compound, space group, functional, result
AgAlTe2, P-4m2, PET-OMAD-S (machine-learned potential), "C44 21.91 GPa; νH 0.348; speed of sound (longitudinal, polycrystalline) 3.608 km s⁻¹; polycrystalline transverse sound velocity 1.741 km s⁻¹; θD from the mean sound velocity 187.4 K"
tetragonal SnPt₂Rh, P4/mmm, optB88-vdW, formation energy from the elements -0.35 eV per atom